First-principles data

Formula & Symmetry & System & Functional & Remark & Result \\
\hline
Ti$_3$Pb (0001) surface & No. 194 & film thickness 9.5 Å & DFT-r2SCAN & - & density of states within about 0.2 eV of the Fermi level 1.429 states/eV per atom \\
Ti$_8$N$_5$ & No. 115 & O$_\text{N}$ (site 2 of 4), 1 out of 10 & DFT-r2SCAN & - & lattice constant a 4.192 Å; lattice constant c 8.568 Å; mean distance from the doped site to its 6 nearest neighbours 2.124 Å; change in volume per atom -0.117 % \\
WMoTe$_4$ & No. 51 & neutral Te$_\text{i}$, cell size N$_{atoms}$ = 24 & rev-vdW-DF2 & - & largest shift of a host atom 0.414 Å \\
Cr$_2$F$_5$ & No. 15 & neutral Cu$_\text{i}$, 28-atom simulation cell, Cr-rich chemical potentials & r2SCAN+rVV10 & doubtful: it includes the strain energy of another functional's geometry & defect formation energy 3.0 eV \\
FeNiB$_2$ (010) surface & No. 11 & film thickness 6.0 Å & DFT-PBEsol & - & work function 5.3 eV \\
Sn$_3$SSe$_5$ & - & P$_\text{Se}$ (site 4 of 5) in a sheet, 1 out of 15 & DFT-r2SCAN & - & substitution energy 2.2 eV \\
SnGe$_3$S$_2$Se$_6$ & - & 2D sheet & PBEsol+D3 & doubtful: it includes the strain energy of another functional's geometry & energy of mixing from Sn2SSe3 and Ge2SSe3 as such sheets 12.17 meV/atom \\
Mo$_4$S$_3$Te$_2$Se$_3$ & No. 6 & - & DFT (LDA) & doubtful: it includes the strain energy of another functional's geometry & energy of mixing from Mo4S3Te5 and Mo4S3Se5 in the Pm structure 5.270 meV/atom \\